Task: estimate the RPBE result for diffusion of the Co self-interstitial along the Σ11 (113)[1-10] symmetric tilt grain boundary in fluorite CoSi2 (remark: not checked against measurements).
Answer: migration energy barrier in the [1-10] direction 1.89 eV

Task: estimate the HSE06 on r2SCAN geometries result for Co migration by the interstitial mechanism in NbB2 (P6/mmm) (remark: not checked against measurements; a hybrid on so coarse a k-mesh is unreliable in a metal).
Answer: E_m in the (001) plane 2.28 eV

Task: estimate the HSE06 result for diffusion of interstitial H in zinc-blende aluminum arsenide (F-43m, cubic) (path: the lowest for long-range travel, charge -1) (remark: not checked against measurements).
Answer: migration barrier E_m 1.28 eV, volume of migration, defined as +∂E_m/∂p 2.2 Å^3, rate of change of the diffusion barrier with equibiaxial tensile strain in the (001) plane, lowest value over orientations -114 meV/%, rate of change of the diffusion barrier with equibiaxial tensile strain in the (001) plane, highest value over orientations 41 meV/%, lower limit over orientations of the slope of hopping barrier versus tensile strain, uniaxial loading along [110] -129 meV/% and maximum strain derivative of the migration barrier over orientations, uniaxial stress along [110] (tensile strain positive) 20 meV/%

Task: estimate the PBEsol on r2SCAN geometries result for vacancy-assisted Cu migration in titanium trialuminide (TiAl3) (I4/mmm, tetragonal) (occupying the Al lattice site, associated with a missing Al atom) (remark: not checked against measurements; activation energies built on it missed their lab check).
Answer: E_m in the (001) plane 1.36 eV, upper limit on the migration energy for diffusion in all three dimensions 1.81 eV and energy of the highest solute–vacancy exchange transition state above the lowest-energy solute–vacancy pair 1.37 eV

Q: What does PBEsol give for V_O-mediated C_O diffusion in cubic indium oxide (path: the lowest for long-range travel, charge 0) (remark: depends on the cell's size; not checked against measurements)?
A: The migration barrier E_m is 1.86 eV.

Task: estimate the RPBE on r2SCAN geometries result for vacancy-assisted Si migration in osmium (Os) (P6_3/mmc, hexagonal) (occupying the Os lattice site, associated with a missing Os atom) (remark: not checked against measurements).
Answer: E_m in the (001) plane 2.41 eV, upper limit on the migration energy for diffusion in all three dimensions 2.45 eV, energy of the highest solute–vacancy exchange transition state above the lowest-energy solute–vacancy pair 0.37 eV and solute–vacancy binding energy (positive = attractive) 0.49 eV

Q: What does RPBE give for the Zr adatom on the Al-terminated (0001) surface of P6/mmm Zr4Al3 (without reconstruction, thermodynamically most stable termination) (remark: the same calculation in r2SCAN missed its lab check on pure metals' adatoms; may include the magnetism of the slab's underside; uses lower magnetic states in which it wasn't relaxed)?
A: The diffusion barrier E_m is 1.74 eV and the diffusion activation energy Q = E_f + E_m, stoichiometric crystal at 300 °C is 2.37 eV.

Task: estimate the r2SCAN result for an Al vacancy in Ru2Al3 (I4/mmm, tetragonal) (remark: this method missed its lab check on diffusion in compounds; a lower path may exist; uses lower magnetic states in which it wasn't relaxed).
Answer: E_m along c 2.09 eV and Q∥c (formation plus migration), stoichiometric crystal at 300 °C 4.43 eV